Computed values

monoclinic O<sub>2</sub>Zr, Ge<sub>Zr</sub>–O<sub>i</sub>, charge +1, spin 1/2, about C1 symmetry, nucleus: O with 1 O at 1.32 Å and 2 Zr at 2.21 to 2.84 Å, part of the defect and with the most spin by HSE06 hybrid DFT -> ¹⁷O HFC principal value A<sub>ii</sub> (lowest in magnitude) 41.1 MHz, ¹⁷O A-tensor eigenvalue of intermediate magnitude 45.7 MHz, largest-magnitude principal value of the ¹⁷O hyperfine tensor -204 MHz, A<sub>iso</sub>^core(¹⁷O) 67.9 MHz
Ru(0001)-(2×2) with 0.25 ML of O in hcp sites, surface Ru atom (bonded to 9 Ru, and to Br of the adsorbate; 1.2 Å below the adsorbate-free surface's top heavy atom; one of 3 alike) beside intact adsorbed SiBr4, coverage 0.99 × 10¹⁴ cm⁻² by r2SCAN+rVV10 (remark: at best metastable, as a reacted form is lower) -> d<sub>min</sub>(Ru–Ru) 2.59 Å, largest bond length d(Ru–Ru) 2.74 Å, bond length between surface Ru and adsorbate Br 2.78 Å
hexagonal La<sub>2</sub>O<sub>3</sub>, Ge<sub>La</sub>–N<sub>O</sub>, defect charge +2, O site with CN = 4, host d(O–La) = 2.37–2.45 Å by r2SCAN meta-GGA (remark: such values missed their lab check) -> initial-state O 1s core-level binding energy shift relative to the pristine crystal for an atom 2.2 Å from the defect center 2.19 eV, initial-state O 1s core-level binding energy shift relative to the pristine crystal for an atom 2.3 Å from the defect center 1.02 eV, initial-state contribution to the O 1s XPS binding-energy shift from the pristine crystal, averaged over 2 atoms 2.7 Å from the defect centre 1.06 eV, initial-state O 1s core-level binding energy shift relative to the pristine crystal for an atom 3.1 Å from the defect center -0.17 eV, initial-state O 1s core-level binding energy shift relative to the pristine crystal for an atom 3.5 Å from the defect center 0.29 eV, initial-state O 1s core-level binding energy shift relative to the pristine crystal for an atom 3.6 Å from the defect center 0.24 eV
cubic Y2O3 in Ia-3, Si on Y's site, charge +2, spin 1/2, on the Y site with 6 O at a mean 2.28 Å, about C1 symmetry, nucleus: Y with 6 O at 2.21 to 2.53 Å, 2.34 Å from the atom with the most spin by PBEsol on HSE06 geometries (remark: the isotropic part lacks core polarization) -> ⁸⁹Y Fermi contact coupling a<sub>iso</sub> 4.28 MHz, axial component b of the ⁸⁹Y hyperfine tensor (where A∥ = a + 2b) 0.09 MHz
H-transfer step from adsorbed CH<sub>3</sub>N(C)CH<sub>2</sub>C(CH<sub>3</sub>)O to the Ni(111) surface, CH<sub>3</sub>N(C)CH<sub>2</sub>C(CH<sub>3</sub>)O* → CH<sub>3</sub>N(C)CH<sub>2</sub>C(CH<sub>2</sub>)O* + H* by RPBE//rev-vdW-DF2 (remark: not checked against measurements) -> reaction energy with each species adsorbed separately -0.21 eV
3C-SiC in F-43m, Ag on Si's site, 3C polytype, charge -2, spin 1/2, about C3v symmetry, nucleus: Si with 4 C at 1.82 to 1.90 Å, 4.97 Å from the atom with the most spin, mean of 3 alike by HSE06 hybrid DFT (remark: the isotropic part lacks core polarization) -> ²⁹Si HFC A<sub>xx</sub> (principal value of smallest magnitude) -2.61 MHz, intermediate-magnitude principal value of the ²⁹Si hyperfine tensor -2.79 MHz, largest-magnitude principal value of the ²⁹Si hyperfine tensor -5.17 MHz
amorphous TaB<sub>2</sub> with one added Si atom, largest-void insertion with ionic relaxation, mean of the per-site values by PBEsol on r2SCAN geometries (remark: the same calculation in r2SCAN missed its lab check; a learned potential made the glass; a lower path may be missing; single hops understate the barrier to diffusion) -> lowest single-hop migration barrier 1.47 eV, solution energy at the saddle point of the lowest-barrier hop, relative to bulk Si 2.13 eV
HfO<sub>2</sub> (polar orthorhombic, No. 29) doped with Mg and Mo on 3.12% and 3.12% of the cation sites respectively, zero stress, single Hf<sub>30</sub>MgMoO<sub>64</sub> SQS, single domain, axis 1 ∥ long axis, axis 3 ∥ P (fluorite reference) by DFT (PBEsol) (remark: not checked against measurements) -> piezoelectric charge coefficient (d33) -1.9 pm/V, piezoelectric charge coefficient (d31) -4.4 pm/V, piezoelectric charge coefficient (d32) -1.8 pm/V, piezoelectric charge coefficient (d15) -3.4 pm/V, piezoelectric charge coefficient (d24) 8.1 pm/V, clamped-film piezoelectric coefficient d33,f along c -3.74 pm/V
o-HfO<sub>2</sub> in Pca2<sub>1</sub>, point defect Mg<sub>Hf</sub>, charge -1, spin 1/2, about C1 symmetry, nucleus: O with 1 Mg at 2.11 Å and 2 Hf at 2.24 to 2.26 Å, with the most spin by r2SCAN on HSE06 geometries (remark: this charge is never the stable one; the electron may be partly the host's own; in a test radical the isotropic part was over 25% off the all-electron value) -> isotropic ¹⁷O HFCC -93.0 MHz, anisotropic ¹⁷O hyperfine coupling constant b (A∥ = a + 2b) -116 MHz
N_O-H complex near the a-Al<sub>2</sub>O<sub>3</sub>/a-InGaZnO<sub>4</sub> interface, distance from interface 1 into the amorphous InGaZnO<sub>4</sub>: 2.5 Å by HSE06 hybrid DFT (remark: one site in one model; one charge is only metastable; the glass itself may hold the carrier; the passivant doesn't stay bonded at the defect; includes a wider rearrangement of the stack; an unsure charge correction; its depth differs with its charge; this method missed its lab check) -> trap energy E<sub>T</sub> − E<sub>V</sub> for the +4/+3 transition, with respect to the a-InGaZnO<sub>4</sub> valence band 2.78 eV
RuF adsorbed on Al/Ru-terminated RuAl(110) by RPBE//rev-vdW-DF2 (remark: the same calculation in rev-vdW-DF2 missed its lab check) -> ΔE<sub>f</sub> (vs. Ru(s), HF(g), H<sub>2</sub>(g)) 0.44 eV
polar Pca2₁ Hf<sub>0.25</sub>Zr<sub>0.75</sub>O<sub>2</sub> containing Ca on 3.12% of cation sites together with compensating O-site vacancies on 1.56% of O sites, σ = 0, Zr<sub>24</sub>Hf<sub>7</sub>CaO<sub>63</sub> SQS (one configuration), homogeneous P reversal through Pbcm, O anions traversing the metal planes by r2SCAN+rVV10 -> V/N<sub>cation</sub> at the transition state 33.11 Å³, calculated bandgap energy (at the transition state) 3.65 eV
a free-standing (-111) film of 6 cation layers cut from monoclinic (P21/c) ZrO2, bare, doped with 1 Hf for Zr per 44 Å² cell, dopants in the second cation layer by PBEsol on r2SCAN+rVV10 geometries (remark: not checked against measurements) -> solution energy (taking up monoclinic HfO2 and giving off monoclinic ZrO2) 0.005 eV per Hf, vacuum-level offset of the doped film minus that of the undoped film (dopant-side face relative to the opposite face) 0.02 eV
bare Mo(110) surface, band of the symmetric C-H stretch of CH3 bonded to O (one mode per cell) at the reacting site before the step OMe* + H* → MeOH (earlier: MeOH dissociates at a bond to H), cell area 1.1 nm² by rev-vdW-DF2 (remark: such values missed their lab check in r2SCAN+rVV10) -> harmonic frequency ω 2921 cm^-1
Al(CH<sub>3</sub>CH(CH<sub>2</sub>)CH<sub>3</sub>)2Cp/Ni<sub>2</sub>Al<sub>3</sub>(10-11) (Al-terminated) by rev-vdW-DF2 (remark: this method missed its lab check on binding energies; an adsorbate's ring lies on the surface, and has nearly left its metal) -> harmonic Gibbs free energy of adsorption at 10 Pa and 200 °C -0.56 eV, harmonic Gibbs free energy of adsorption at 10 Pa and 300 °C -0.23 eV, harmonic Gibbs free energy of adsorption at 10 Pa and 400 °C 0.09 eV
breakdown of CHCHCCHCHC already adsorbed on rhodium (100) into CHCHCCHCH* and adsorbed C by rev-vdW-DF2 -> breaking C–C bond length in the transition state 1.63 Å, magnitude of the TS imaginary frequency with the slab atoms held fixed 185 cm^-1, total net Bader charge of the adsorbed species in the TS geometry -0.93 e, ZPE correction to E<sub>a</sub>,fwd -0.06 eV
alpha-quartz SiO2 in P3221, C on O's site next to a vacancy of O, net spin 1 μB at charge -1 and 0 μB at charge -2 by HISS -> configuration-coordinate difference ΔQ between the q = -1 and q = -2 equilibrium geometries 2.18 amu^½ Å, max. atomic displacement, -1/-2 0.29 Å
NNb<sub>2</sub> in P-31m, point defect Cd<sub>i</sub> by r2SCAN meta-GGA -> QTAIM atomic charge q(Cd) -0.90 e, magnetic moment on the Cd atom 0 μ_B, relaxation volume 24.0 Å³, minimum Cd-Nb distance 2.47 Å
perovskite LaLuO3, (110) film at +2% biaxial strain, space group Pnma, pseudocubic axes a ≤ b by PBEsol on r2SCAN+rVV10 geometries (remark: not checked against measurements) -> average Born effective charge of O along the a axis -2.71 e, ⟨Z*<sub>bb</sub>⟩ of O -2.71 e, mean oxygen Born dynamical charge along c -2.52 e
amorphous In-Ga-Zn-O (In:Ga:Zn = 2:1:3), O atom (bonded to 2 In and 2 Zn at 1.96 to 2.25 Å), pristine, quenched model 3 by r2SCAN meta-GGA (remark: such values missed their lab check; a learned potential made the glass) -> nuclear quadrupole coupling constant C_Q of ¹⁷O 2.74 MHz, EFG asymmetry parameter η 0.61
4-atom bismuth cluster supported on bare β-Si<sub>3</sub>N<sub>4</sub>(0001), no chemical reaction with the support by r2SCAN+rVV10 (remark: this method missed its lab check; the surface is metastable, as it has a lower form) -> relative energy of the upright or heaped isomer with respect to the flat-lying isomer -0.64 eV
monolayer of HfOF<sub>2</sub> isostructural with NbOI<sub>2</sub>, undistorted form, cell fixed to the polar phase by DFT-LDA (remark: not checked against measurements; it has no polar well) -> ΔE relative to the polar phase 0.0 meV per 8-atom cell
Ga in place of one Ni atom 3.3 Å below the Ni/Si-terminated NiSi(010) surface, axes b < a < c by rev-vdW-DF2 -> perpendicular height of gallium measured from the outermost atoms of the clean surface -3.23 Å, Ga off-centering distance 0.12 Å, shortest d(Ga–Si) 2.44 Å, shortest d(Ga–Ni) 2.57 Å, atoms-in-molecules (AIM) charge of gallium 0.18 e, largest atomic displacement in the host lattice 0.27 Å
BN in F-43m, point defect Ni<sub>B</sub>, charge 0, spin 3/2, about Td symmetry, nucleus: Ni with 4 N at 1.79 Å, part of the defect and with the most spin by DD-PBE0 on HSE06 geometries (remark: transition-metal guests' couplings missed their lab check; much of the isotropic part may be the PAW potential's error; the orbital term is left out, and may be large) -> A<sub>iso</sub>(⁶¹Ni) 52.6 MHz